## a-GaZnO (Ga:Zn = 2:1), Zn atom (bonded to 4 O at 1.87 to 2.04 Å), defect-free, quenched sample 6
DFT (r2SCAN) results
remark: such values missed their lab check; a learned potential made the glass
quadrupole coupling C_Q of ⁶⁷Zn: -22.4 MHz
field-gradient asymmetry η: 0.58

## a-InZnO (In:Zn = 1:2), Zn atom (bonded to 4 O; 3.72 Å from the defect) at an O vacancy holding two H (charge 0; as two H on metals; the missing O was bonded to 1 In and 3 Zn; nearest metals Zn at 1.9 Å, Zn at 2.0 Å, In at 2.1 Å, Zn at 2.7 Å and Zn at 2.9 Å)
DFT (r2SCAN) results
remark: such values missed their lab check; a learned potential made the glass
quadrupole coupling C_Q of ⁶⁷Zn: 35.0 MHz
field-gradient asymmetry η: 0.12

## a-GaZnO (Ga:Zn = 1:2), Zn atom (bonded to 4 O at 1.95 to 2.11 Å), defect-free, quenched sample 5
HSE06 on r2SCAN geometries results
remark: such values missed their lab check; a learned potential made the glass
quadrupole coupling C_Q of ⁶⁷Zn: 19.8 MHz

## a-InZnO (In:Zn = 1:1), Zn atom (bonded to 4 O; 3.77 Å from the defect) at an O vacancy (charge 0; the missing O was bonded to 3 In; nearest metals In at 2.0 Å, In at 2.3 Å, In at 2.6 Å, Zn at 3.2 Å and Zn at 3.3 Å)
DFT (r2SCAN) results
remark: such values missed their lab check; a learned potential made the glass; it may ionize in a larger cell
quadrupole coupling C_Q of ⁶⁷Zn: 20.6 MHz
field-gradient asymmetry η: 0.61

## amorphous In-Zn oxide (In:Zn = 1:5), Zn atom (bonded to 4 O; 3.65 Å from the defect) at an O vacancy holding two H (charge +2; as one H on metal and a hydroxyl; the missing O was bonded to 4 Zn; nearest metals Zn at 1.7 Å, Zn at 2.0 Å, Zn at 2.2 Å, Zn at 2.6 Å and In at 3.1 Å)
HSE06 on r2SCAN geometries results
remark: such values missed their lab check; a learned potential made the glass; includes a lasting rearrangement of the glass
quadrupole coupling C_Q of ⁶⁷Zn: 14.5 MHz

## a-GaZnO (Ga:Zn = 1:1), Zn atom (bonded to 4 O; 3.76 Å from the defect) at an O vacancy (charge +2; the missing O was bonded to 2 Ga and 1 Zn; nearest metals Ga at 2.7 Å, Ga at 3.2 Å, Ga at 3.3 Å, Zn at 3.4 Å and Ga at 3.5 Å)
LAK on r2SCAN geometries results
remark: such values missed their lab check; a learned potential made the glass; includes a lasting rearrangement of the glass
quadrupole coupling C_Q of ⁶⁷Zn: 17.6 MHz

## a-InZnO (In:Zn = 1:3), Zn atom (bonded to 4 O at 1.87 to 2.07 Å), defect-free, quenched sample 7
DFT (r2SCAN) results
remark: such values missed their lab check; a learned potential made the glass
quadrupole coupling C_Q of ⁶⁷Zn: -21.9 MHz
field-gradient asymmetry η: 0.69

## a-GaZnO (Ga:Zn = 1:5), Zn atom (bonded to 4 O at 1.94 to 2.00 Å) (the highest in coupling of 3 such), defect-free, quenched sample 7
HSE06 on r2SCAN geometries results
remark: such values missed their lab check; a learned potential made the glass
quadrupole coupling C_Q of ⁶⁷Zn: 10.2 MHz

## a-In–Ga–Zn–O with cation ratio In:Ga:Zn = 3:1:1, Zn atom (bonded to 4 O; 3.91 Å from the defect) at an O vacancy (charge 0; the missing O was bonded to 3 In and 1 Zn; nearest metals In at 2.0 Å, In at 2.1 Å, Zn at 2.5 Å, In at 2.7 Å and Zn at 2.9 Å)
HSE06 on r2SCAN geometries results
remark: such values missed their lab check; a learned potential made the glass; it may ionize in a larger cell
quadrupole coupling C_Q of ⁶⁷Zn: 15.7 MHz

## amorphous InGaZnO4 (cooled at 270 K/ps), Zn atom (bonded to 4 O; to 3 O without the defect; 3.43 Å from the defect) at an O vacancy with one H 4.0 Å away (charge -1; as H on metal; the missing O was bonded to 2 In and 1 Ga; the metals nearest to the vacant site are Zn at 1.7 Å, In at 2.0 Å, In at 2.5 Å, Zn at 3.0 Å and Ga at 3.5 Å)
LAK on r2SCAN geometries results
remark: such values missed their lab check; a learned potential made the glass; it may ionize in a larger cell; metals trap two of the electrons, and in HSE06 such forms are almost never as stable as charge +1
quadrupole coupling C_Q of ⁶⁷Zn: -24.4 MHz

## amorphous In-Ga-Zn oxide (In:Ga:Zn = 2:3:1), Zn atom (bonded to 4 O; 3.49 Å from the defect) at interstitial H (charge -1; as a hydroxyl; nearest metals Ga at 2.5 Å, In at 2.7 Å, Ga at 2.9 Å, In at 2.9 Å and Ga at 3.1 Å)
HSE06 on r2SCAN geometries results
remark: such values missed their lab check; a learned potential made the glass; metals trap two of the electrons, and in HSE06 such forms are almost never as stable as charge +1
quadrupole coupling C_Q of ⁶⁷Zn: 22.8 MHz

## a-GaZnO (Ga:Zn = 5:1), Zn atom (bonded to 3 O; 3.44 Å from the defect) at an O vacancy holding two H (charge 0; as two H on metals; the missing O was bonded to 3 Ga; nearest metals Ga at 1.7 Å, Ga at 1.9 Å, Ga at 2.3 Å, Ga at 3.3 Å and Ga at 3.4 Å)
HSE06 on r2SCAN geometries results
remark: such values missed their lab check; a learned potential made the glass
quadrupole coupling C_Q of ⁶⁷Zn: 43.1 MHz

## amorphous In-Ga-Zn oxide (In:Ga:Zn = 1:1:4), Zn atom (bonded to 4 O at 1.97 to 2.01 Å), defect-free, quenched sample 5
HSE06 on r2SCAN geometries results
remark: such values missed their lab check; a learned potential made the glass
quadrupole coupling C_Q of ⁶⁷Zn: -11.6 MHz

## a-In–Ga–Zn–O with cation ratio In:Ga:Zn = 1:1:2, Zn atom (bonded to 4 O at 1.98 to 2.02 Å), defect-free, quenched sample 8
HSE06 on r2SCAN geometries results
remark: such values missed their lab check; a learned potential made the glass
quadrupole coupling C_Q of ⁶⁷Zn: -11.8 MHz

## a-In–Ga–Zn–O with cation ratio In:Ga:Zn = 1:3:2, Zn atom (bonded to 4 O; 3.30 Å from the defect) at an O vacancy (charge 0; the missing O was bonded to 1 In and 2 Ga; nearest metals Ga at 1.6 Å, Ga at 1.8 Å, In at 2.5 Å, Ga at 3.0 Å and Zn at 3.2 Å)
HSE06 on r2SCAN geometries results
remark: such values missed their lab check; a learned potential made the glass
quadrupole coupling C_Q of ⁶⁷Zn: -24.0 MHz

## a-InZnO (In:Zn = 5:1), Zn atom (bonded to 4 O at 1.92 to 2.07 Å), defect-free, quenched sample 6
HSE06 on r2SCAN geometries results
remark: such values missed their lab check; a learned potential made the glass
quadrupole coupling C_Q of ⁶⁷Zn: -23.6 MHz

## amorphous In-Ga-Zn oxide (In:Ga:Zn = 1:3:6), Zn atom (bonded to 4 O; to 5 O without the defect; 3.78 Å from the defect) at an O vacancy with one H 4.0 Å away (charge -1; as H on metal; the missing O was bonded to 2 Ga and 2 Zn; the metals nearest to the vacant site are Ga at 1.3 Å, Zn at 1.8 Å, Zn at 2.0 Å, Zn at 3.1 Å and Ga at 3.6 Å)
HSE06 on r2SCAN geometries results
remark: such values missed their lab check; a learned potential made the glass; metals trap two of the electrons, and in HSE06 such forms are almost never as stable as charge +1; includes a lasting rearrangement of the glass
quadrupole coupling C_Q of ⁶⁷Zn: -13.7 MHz

## a-InZnO (In:Zn = 2:1), Zn atom (bonded to 4 O at 1.89 to 2.02 Å), defect-free, quenched sample 3
HSE06 on r2SCAN geometries results
remark: such values missed their lab check; a learned potential made the glass
quadrupole coupling C_Q of ⁶⁷Zn: 27.2 MHz

## amorphous In-Ga-Zn oxide (In:Ga:Zn = 2:1:3), Zn atom (bonded to 4 O; 3.67 Å from the defect) at an O vacancy with one H 3.7 Å away (charge +1; as H on metal; the missing O was bonded to 3 In and 2 Zn; the metals nearest to the vacant site are Zn at 2.2 Å, In at 2.2 Å, In at 2.3 Å, In at 2.5 Å and Zn at 2.5 Å)
HSE06 on r2SCAN geometries results
remark: such values missed their lab check; a learned potential made the glass
quadrupole coupling C_Q of ⁶⁷Zn: 26.1 MHz

## a-In–Ga–Zn–O with cation ratio In:Ga:Zn = 1:2:1, Zn atom (bonded to 4 O; 3.69 Å from the defect) at an O vacancy holding one H (charge +1; as H on metal; the missing O was bonded to 1 In, 1 Ga and 1 Zn; nearest metals Zn at 2.0 Å, Ga at 2.0 Å, In at 2.9 Å, Ga at 3.1 Å and Ga at 3.2 Å)
DFT (r2SCAN) results
remark: such values missed their lab check; a learned potential made the glass
quadrupole coupling C_Q of ⁶⁷Zn: 45.1 MHz
field-gradient asymmetry η: 0.50

## amorphous In-Ga-Zn oxide (In:Ga:Zn = 5:1:6), Zn atom (bonded to 5 O; to 4 O without the defect; 2.64 Å from the defect) at interstitial H (charge -1; as a hydroxyl; nearest metals Zn at 2.3 Å, Zn at 2.6 Å, In at 2.7 Å, In at 2.9 Å and In at 2.9 Å)
LAK on r2SCAN geometries results
remark: such values missed their lab check; a learned potential made the glass; it may ionize in a larger cell; metals trap two of the electrons, and in HSE06 such forms are almost never as stable as charge +1; includes a lasting rearrangement of the glass
quadrupole coupling C_Q of ⁶⁷Zn: 10.8 MHz